Simulation summary

Pt (Fm3̄m), close-packed step with a triangular microfacet (type B) between (111) terraces, no reconstruction, monolayer-high, from the (553) vicinal surface with 10.4 Å wide terraces; RPBE on rescaled PBEsol geometries (remark: the same calculation in r2SCAN+rVV10 missed its lab check); step energy per repeat unit along the edge 203 meV; step line energy 72.0 meV/Å
TiN (Fm3̄m), open step along [112̄] on the Ti-terminated (111) surface, (243) vicinal, unreconstructed one-layer step, 8.9 Å wide terraces, next-to-lowest PBEsol energy edge termination at midpoint chemical potentials, least-coordinated Ti having 2 neighbours, no excess of either element; r2SCAN+rVV10 on rescaled PBEsol geometries (remark: this method missed its lab check; run without spin, though a magnetic state lies lower; the unreconstructed terrace may be unstable against steps); step energy per repeat unit along the edge 696 meV; step line energy 134.1 meV/Å
Ir (Fm-3m), step along [1-10] on the (110) surface, unreconstructed, one layer high, from the vicinal (5 5 -1) surface with terraces 9.6 Å wide; RPBE on rescaled PBEsol geometries (remark: the same calculation in r2SCAN+rVV10 missed its lab check; not converged with the slab's thickness or the k-mesh; the unreconstructed terrace may be unstable against steps); step energy per repeat unit along the edge -117 meV; step line energy -42.7 meV/Å
Co (P6₃/mmc), [0001]-oriented step edge on the (101̄0) face, monolayer-high step on the unreconstructed (61̄5̄0) vicinal surface, 13.5 Å wide terraces with closely spaced top two planes, edge termination second lowest in PBEsol energy, with 5-fold coordinated Co as its least coordinated atom; RPBE on rescaled PBEsol geometries (remark: the same calculation in r2SCAN+rVV10 missed its lab check); step energy per repeat unit along the edge 902 meV; step line energy 221.9 meV/Å